First-principles data

3C-SiC (F-43m), B on Si's site, charge -1, no free-carrier scattering, 1e20 defects/cm³ by r²SCAN + T-matrix and Boltzmann transport (remark: this method missed its lab check on dopants that give free carriers; the defect's scattering is probably a little low) → LTC at 300 K with the defect modelled solely by changes in interatomic force constants 441 W/m-K